DFT results

Compound, Space group, Case, Method, Remark, Energy of substitution [eV]
Sn2Ge5, #2, "Sb_Ge center (site 2 of 5), site fraction 1/20", r²SCAN+D3(BJ)+SOC, doubtful: it includes the strain energy of another functional's geometry, 0.62
Zr2HfPb3O9, #156, "Bi_Pb center (site 3 of 3), site fraction 1/9", optB88-vdW, doubtful: it includes the strain energy of another functional's geometry, 2.19
Zr2Sn3S5Se5, P3m1, "I substituting for Se (site 5 of 5), 1 in 15", PET-OMat-S+D3(BJ) (machine-learned potential), -, -0.17
Ruddlesden-Popper SnBa2O4, #139, "C_O center (next to 1 Sn), site fraction 1/20", MACE-MPA-0 (machine-learned potential), -, 7.65
CdNaSb, #129, "Hg_Cd center, site fraction 1/8", PET-MAD-S 1.6 (machine-learned potential), -, 0.55
HInO2, #198, "Cd_In center, site fraction 1/8", GAM, -, 2.71
TeO2, #15, "Sc_Te center, site fraction 1/8", rVV10, -, -4.61
SnPd4Ca2Si3, #115, "As_Sn center, site fraction 1/4", r²SCAN, -, -0.07
Ag2Pd9Cr, #123, "Fe_Cr center, site fraction 1/4", MACE-MPA-0 (machine-learned potential), not the ground state, -0.11
Al5Ag, #164, "Pb_Al center (site 1 of 3), site fraction 1/20", TM, doubtful: it includes the strain energy of another functional's geometry, 1.63
Sr3Ga2Al2, C2/m, "Cd substituting for Al, 1 in 8", HSE06, -, 0.32
SnGe3Te4, #160, "Hg_Ge center, site fraction 1/12", HSE06, -, -0.10
Y2ZnAl, Amm2, "Cd substituting for Zn, 1 in 6", HSE06, -, 0.10
PtCoSr3O6, #167, "Ga_Pt center, site fraction 1/4", GGA-PBEsol, "doubtful: the run may have ended in a false, metastable or unconverged electronic or spin state", -3.29
TiTa5Al2C4, P3m1, "Ge substituting for Al (next to 6 Al and 6 Ta), 1 in 8", PET-OMAD-S (machine-learned potential), -, 0.31
Ag2HgSnS2Se2, C2, "As substituting for S, 1 in 8", GGA-PBEsol, -, 1.07
GaAlNSb, Cc, "C substituting for N, 1 in 8", r²SCAN, -, 2.22
B2 RuV, #221, "As_V center, site fraction 1/16", GGA-PBEsol, -, -0.45
SnAg2Ca, #59, "Sr_Ca center, site fraction 1/8", r²SCAN, doubtful: it relaxed to a cell whose proportions differ from the given one's by over 8%, 0.03
beta-CuCNS, #160, "Al_Cu center, site fraction 1/8", r²SCAN, -, 1.89
In2Ga4PAs5, P3m1, "Ge substituting for In (next to 1 As and 3 P), 1 in 8", PET-OMat-S (machine-learned potential), -, 0.78
Zn3Rh4Sb, #139, "Cd_Sb center, site fraction 1/4", MS1, doubtful: it includes the strain energy of another functional's geometry, 1.28
Ca2Mg5As3N2, I4/mmm, "Sn substituting for As (12-fold site), 1 in 12", PET-OMat-S (machine-learned potential), -, 1.40
RuYP, #189, "Au_Ru center, site fraction 1/9", r²SCAN+rVV10, -, 0.71
InCu8Mg3, #8, "Li_Cu center (site 1 of 4), site fraction 1/24", r²SCAN, -, -0.01
CaS2O6, -, "Sc substituting for Ca in a sheet, 1 in 4", HSE06, -, 1.88
merenskyite (PdTe2), -, "Ga_Pd center, site fraction 1/9", r²SCAN, -, 0.65
Ca3GaO, Pm-3m, "Pb substituting for Ga, 1 in 7", r²SCAN+SOC, doubtful: it includes the strain energy of another functional's geometry, -1.20
MnN, #225, "Cl_N center, site fraction 1/16", GGA-PBEsol, not the ground state, 2.73
defect chalcopyrite Ga2ZnSe4, -, "Bi_Zn center, site fraction 1/5", BEEF-vdW, doubtful: it includes the strain energy of another functional's geometry, 2.60
AlIn6N7, #160, "Ga_Al center, site fraction 1/4", GAM, doubtful: it includes the strain energy of another functional's geometry, 0.20
Mn2CoGe, F-43m, "Re substituting for Ge, 1 in 8", PET-OMat-S (machine-learned potential), -, 0.99